r2SCAN gives the (001) surface of Bi-containing Si at +1.3% strain and a relative Cl chemical potential of −0.23 eV a surface free energy of 0.619 J m-2, a Δμ at which the surface clears of -1.01 eV, an averaged surface stress of 0.304 N/m, a distance in μ from phase coexistence of 0.78 eV and a ΔE_seg of -1.93 eV.